According to r²SCAN, FePt5Cu4 (P4/mmm) has a magnetization M of 0.00 μB per atom.
According to r²SCAN+rVV10, orthorhombic NpIBr3 (Pmma, #51) has a volume of 36.8 A^3/atom.
At the r²SCAN+rVV10 level, Ca2BiSb2 (P4/mbm) shows a main component V_zz of the EFG tensor at Ca of 2.05 ×10²¹ V/m², a calcium electric field gradient (EFG) asymmetry parameter of 0.39, a Ca NQCC (absolute value) of 2.03 MHz, a maximum calcium nuclear quadrupole resonance (NQR) frequency of 0.428 MHz, a main component V_zz of the EFG tensor at Bi of -68.0 ×10²¹ V/m² and a bismuth electric field gradient (EFG) asymmetry parameter of 0.00.
At the r²SCAN level, tetragonal intermetallic Ca2AuAl7 (P-4m2, #115) shows an average Ca Bader charge of 1.37 e, an average Au Bader charge of -2.31 e and an average Al Bader charge of -0.06 e.
According to r²SCAN, cubic MgNi10P3 (magnesium nickel phosphide) (Fm-3m, #225) has a main component V_zz of the EFG tensor at Mg of 0.00 ×10²¹ V/m², a main component V_zz of the EFG tensor at P of 0.71 ×10²¹ V/m² and a phosphorus electric field gradient (EFG) asymmetry parameter of 0.00.
At the r²SCAN level, monoclinic Sr2AcSbO6 (P2_1/c, #14) shows a valence-band separation E_v1 − E_v2 of 0.00 eV.
At the r²SCAN level, Li2La2O2TeSe (P4mm) shows a volume of 20.4 A^3/atom.
According to HSE06, orthorhombic ordered Cs0.8Rb0.2Cl (Immm, #71) has a calculated E_g (direct) of 6.24 eV and a calculated band gap with SOC of 6.18 eV.